First-principles data

## Mg12Zn11SiSe24 (Pm)
HSEsol results
magnetization M: 0.00 Bohr magnetons per atom

## Ta4Nb3Mo2 (P-1)
r2SCAN results
magnetization M: 0.00 Bohr magnetons per atom

## HgGa4As4S (R3m)
HSE06 results
magnetization M: 0.00 Bohr magnetons per atom

## Sr2OCl2 (Ibam)
r2SCAN+rVV10 results
magnetization M: 0.00 Bohr magnetons per atom

## La2IrGa (P21/m)
r2SCAN results
magnetization M: 0.00 Bohr magnetons per atom

## Tb2Ni12Ge7 (P-6)
r2SCAN results
remark: 4f moments left out
magnetization M: 0.00 Bohr magnetons per atom

## Tl16Hg7TaTe16 (P1)
r2SCAN+rVV10 results
magnetization M: 0.00 Bohr magnetons per atom

## SmInS3 (Pmc2_1)
HSE06 results
remark: 4f moments left out
magnetization M: 0.00 Bohr magnetons per atom

## BaPd2Sb (Pnma)
r2SCAN results
magnetization M: 0.00 Bohr magnetons per atom

## Nd8Cr7OsO24 (P-1)
r2SCAN+U results
remark: 4f moments left out
magnetization M: 0.05 Bohr magnetons per atom

## Sc4Sn3 (I-43d)
r2SCAN+rVV10 results
magnetization M: 0.00 Bohr magnetons per atom

## Sr3Sc4O9 (R3)
HSE06 results
magnetization M: 0.00 Bohr magnetons per atom